We ran transition-state theory on CCSD(T)//PBE0-D3(BJ) on the gas-phase reaction Al(NMe2)3 + H2O → Al(NMe2)2(OH) + HNMe2 (remark: not checked against measurements; the reactants first form a complex; the barrier from the reactants' complex may be much higher) and found that its log10 of the pseudo-first-order rate constant in s⁻¹ at 100 Pa of co-reactant and 300 °C is 6.6 and its log10 of the pseudo-first-order rate constant in s⁻¹ at 100 Pa of co-reactant and 400 °C is 6.1.
We ran r2SCAN on HSE06 geometries on a vacancy of Mg next to a vacancy of O in MgO [Fm-3m] (charge -1, spin 1/2, about C4v symmetry) and found that its net spin magnetization summed over all Mg sites is 0.75 electrons and its net spin magnetization summed over all O sites is 0.25 electrons.
When *CHNH2 decomposition to *NH2 + *CH over the Si-terminated (021) facet of ZrSi2 (lattice constants c < a < b) is calculated with rev-vdW-DF2, the C–N distance in the transition state, breaking bond is 1.83 angstrom, the magnitude of the imaginary vibrational wavenumber at the saddle point, slab kept rigid is 565 cm⁻¹, the net atomic Bader charges summed over the adsorbate in the transition state is -1.33 e and the zero-point vibrational energy correction to the forward reaction barrier is -0.10 eV.
When gaseous B(NCO)3 (name: tris(isocyanato)borane) is calculated with r2SCAN-D4//ωB97X-D3(BJ) (remark: not checked against measurements; an electronic state is unsure), the vertical IE is 10.70 eV.
When an O atom (neighbours Ga at 1.91 Å (which has 5 O), In at 2.23 Å (6 O), In at 2.25 Å (6 O), In at 2.36 Å (5 O)) in amorphous indium gallium oxide with an atomic In:Ga ratio of 3:1 (defect-free, quenched sample 1, rearranged to a lower form, 1 eV broadening, energy scale calibrated to ZnO's measured peak) is calculated with r2SCAN with half a core hole (remark: such values missed their lab check; a learned potential made the glass), the E_onset (O K-edge, σ = 0.25 Mb) is 532.06 eV, the center of gravity of the O K-edge absorption from 528 to 548 eV is 538.18 eV, the energy position of peak 1 of 2 in the O K-edge X-ray absorption near-edge structure is 534.4 eV and the position of the 2nd of 2 oxygen K-edge absorption peaks is 537.0 eV.
We ran scalar-relativistic r2SCAN on an isolated pair of neutral Ca and Lu atoms (lowest electronic state found, spin-unrestricted) and found that its expectation value of S² at a separation of 1.3 Å is 3.76, its expectation value of S² at a separation of 1.4 Å is 3.77, its expectation value of S² at a separation of 1.5 Å is 3.77, its expectation value of S² at a separation of 1.6 Å is 3.77, its expectation value of S² at a separation of 1.8 Å is 3.77 and its expectation value of S² at a separation of 2 Å is 3.78.
When the recoil ejection of GeH2 from the surface of HCl-modified H:Si0.5Ge0.5(100)-(2×1) (2.4 added HCl/nm², originally one H per dimer atom) (kick along the outward normal to the group GeH2 as a whole, which has 2 Ge-Ge bonds to the surface and whose Ge lies 3.11 Å below the highest atom, 1.22 nm² cell at 0 K) is calculated with r2SCAN molecular dynamics (remark: not checked against measurements), the critical recoil energy is 5.04 eV and the recoil-threshold to frozen-atom-removal energy ratio is 1.19.
We ran HSE06-D3(BJ)//r2SCAN+rVV10 on the reaction O-[C3H9Si]* + Hf(OtBu)4 → O-Hf(OtBu)3* + [C3H9Si]OtBu (Hf(OtBu)4 = tetrakis(tert-butoxo)hafnium) at a full inhibitor layer of (dimethylamino)trimethylsilane (bound by SiMe3(NMe2) + H* → SiC3H9* + C2H7N; 2.5 per nm²), less one molecule per cell, on amorphous HfO2 with 6.7 OH per nm² (1.19 nm² cell) (remark: not checked against measurements; one patch of a glass that a learned potential made; the separated products may be too high) and found that its E(separated products) − E(separated reactants) is -0.43 eV.
When interstitial phosphorus (P_i) in indium phosphide (charge +2, spin 1/2, about C3v symmetry, nucleus: P with 4 In at 2.56 to 2.57 Å, 3.19 Å from the atom with the most spin) is calculated with PBEsol on HSE06 geometries (remark: this charge is never the stable one), the ∫(ρ↑ − ρ↓) dV over the atom's Voronoi cell is 0.015 electrons.
When an In atom (bonded to 5 O at 2.03 to 2.29 Å) in melt-quenched amorphous InGaZnO4 (quench rate 270 K/ps) (defect-free, quenched sample 3) is calculated with DFT-r2SCAN (remark: such values missed their lab check, which had only other elements; a learned potential made the glass), the ¹¹⁵In quadrupolar coupling constant C_Q is -229 MHz and the EFG asymmetry parameter η is 0.38.
We ran HSE06 on r2SCAN+rVV10 geometries on monolayer SnTe (SnS type) (at +2% biaxial strain, in a form with no polar shift, on the polar form's lattice) (remark: not checked against measurements) and found that its total-energy difference E − E(polar) is 47.43 meV per 4-atom cell.
When P21/c HfO2 with 3.12% of the cations replaced by Sr, charge-balanced by O vacancies at 1.56% site concentration (clamped to the polar phase's (111) plane at -1% biaxial strain, in its own lowest orientation, one quasi-random Hf31SrO63 cell) is calculated with DFT-r2SCAN (remark: not checked against measurements; the monoclinic phase is strongly distorted), the theoretical energy band gap (counting any defect levels) is 4.39 eV.
We ran HSE06 on r2SCAN+rVV10 geometries on a free-standing (100) film of 2 cation layers cut from body-centred tetragonal (P42/mnm) ZnO (indexed on a 5.5 × 5.5 × 3.3 Å cell, bare) (remark: not checked against measurements; the k-mesh can miss a band edge) and found that its mean IE of the two faces is 6.29 eV, its electron affinity χ (two-surface average) is 3.19 eV and its theoretical energy band gap (counting any surface states) is 3.10 eV.
When gaseous Te(OEt)2 (name: diethoxotellurium) is calculated with binary-encounter-Bethe (BEB) theory on Hartree-Fock orbitals with an ωB97M-V threshold (remark: not checked against measurements), the peak total electron-impact ionisation cross-section is 18.0 Å² and the electron energy at the ionization cross section maximum is 76 eV.
We ran r2SCAN + defect scattering theory on interstitial copper (Cu_i) in orthorhombic Cu3Al [Pmmn] (with the a axis shorter than b) (remark: not checked against measurements; may not be converged with the cell's size; a host atom left its site as it relaxed; another form has nearly the same energy) and found that its Tr(Δρ_0)/(3c) (c → 0) is 6.24 μΩ cm per at.%, its a-axis residual resistivity per atomic percent in the dilute limit is 5.49 μΩ cm per at.%, its b-axis residual resistivity per atomic percent in the dilute limit is 6.86 μΩ cm per at.% and its out-of-plane (c-axis) residual resistivity per at.%, dilute limit is 6.37 μΩ cm per at.%.
We ran DFT-PBEsol on the step edge parallel to [001] between (110) terraces of cubic nickel monoaluminide [Pm-3m] (unreconstructed, one layer high, from the vicinal (430) surface with terraces 14.2 Å wide, second lowest-energy edge termination in PBEsol at midway chemical potentials, whose least coordinated atom is Ni with 8 neighbours, with 0.5 fewer Al atoms per period than the crystal and its terraces would have) and found that its step relaxation energy per period (unrelaxed minus relaxed) is 49 meV, its number of extra broken bonds per step period relative to the terraces (2.98 Å cutoff) is 2, its repeat distance along the step is 2.86 angstrom and its h_step is 2.02 angstrom.
We ran transition-state theory on r2SCAN+rVV10 on the reaction Si-CH3 + NH3 → Si-NH2 + CH4 of one molecule with one Si-CH3 bond in organosilicate glass (SiCOH) with CH3/Si = 2/3 (Si27C18O45H54 model) (at one 1.84 Å bond picked as typical, with the attacked Si bonded to 3 O and 1 C, and the leaving C to 3 H and 1 Si at angles of 109°, 110° and 113° to the bond) (remark: not checked against measurements; the glass is a bond-switching model; may be several orders of magnitude too high; no tunnelling or back reaction) and found that its log10 of the reaction rate constant k in s⁻¹ at 25 °C, starting from the molecular precursor state beside the bond is -29.4 and its log10 of the reaction rate per bond in s⁻¹ at 25 °C, in equilibrium with the gas at 1 bar is -32.1.
When a coherent epitaxial V film on Rh(111) (3 monolayers) is calculated with r2SCAN+rVV10 (remark: the slab's magnetism may be an artefact), the electron work function is 4.72 eV, the shortest adlayer–Rh(substrate) interatomic distance, first adlayer is 2.56 angstrom, the Bader atomic charge averaged over the first layer is 0.42 e, the size of the outermost atomic layer's Hirshfeld spin moment, per atom is 0.92 μ_B and the d-band center of the topmost atomic layer (E_F = 0) is 0.65 eV.
When the gas-phase ion-pair formation e⁻ + SnF(OH) → Sn(OH)⁺ + F⁻ + e⁻ is calculated with r2SCAN-D4//ωB97X-D3(BJ) (remark: not checked against measurements), the reaction threshold energy from thermochemistry at 0 K is 8.84 eV.
We ran ωB97M-V/SMD//B3LYP-D4 on Si–N bond cleavage by aqueous OH⁻ in the silicon nitride cluster model Si(NHSiH3)(NH2)2-NH2 (3 further explicit waters, etchant at 1 mol/L, associative path) (remark: this method missed its lab check; ωB97M-V's Si-N barriers are far below those from measured etch rates) and found that its gas-phase electronic term ΔE‡_gas of the Gibbs energy of activation at 25 °C is -51.1 kJ mol⁻¹, its continuum solvation contribution to the Gibbs energy of activation at 25 °C is 44.2 kJ mol⁻¹, its ZPE part of the Gibbs barrier (25 °C) is 11.7 kJ mol⁻¹, its thermal enthalpy contribution to the Gibbs free energy of activation at 25 °C is -2.6 kJ mol⁻¹ and its entropic component of the activation free energy (−TΔS, 25 °C) is 58.9 kJ mol⁻¹.
We ran r2SCAN + T-matrix and Boltzmann transport on copper at the gallium position (CuGa) in gallium phosphide (charge -2, no free-carrier scattering) (remark: this method missed its lab check on dopants that give free carriers; the defect's scattering is probably a little low; the change in the bonds probably reaches beyond the atoms calculated) and found that its number density of defects degrading the 300 K lattice thermal conductivity by 10% is 4.5e+19 per cm³ and its number density of defects degrading the 300 K lattice thermal conductivity by 50% is 6.1e+20 per cm³.
We ran DFT-r2SCAN on glide on (110) with slip vector 1/2[1-11] in cubic molybdenum [Im-3m] (under 3% tensile strain along the plane's normal, counting the work against that constant stress) (remark: not checked against measurements) and found that its unstable stacking-fault energy, relaxed only along the normal is 1327 mJ/m², its fractional slip displacement at the energy maximum, relaxed only along the plane normal is 0.5 and its τ_max (relaxed only along the normal) is 16.12 GPa.
When wurtzite GaN co-doped with Zn (8.33% of cation sites) and Si (8.33% of cation sites) (stress-free, one quasi-random Ga40Zn4Si4N48 cell, single domain) is calculated with r2SCAN+rVV10 (remark: not checked against measurements), the 33 component of the piezoelectric stress tensor e is 0.74 C m⁻², the 31 component of the piezoelectric stress tensor e is -0.45 C m⁻², the 15 component of the piezoelectric stress tensor e is -0.30 C m⁻² and the e31,eff of a substrate-clamped thin film is -0.63 C m⁻².
We ran ωB97M(2)//PBE0-D3(BJ) on the gas-phase reaction HfCp2Cl2 + HF → HfCp2FCl + HCl and found that its ΔH_298K for the reaction is -7.9 kJ mol⁻¹.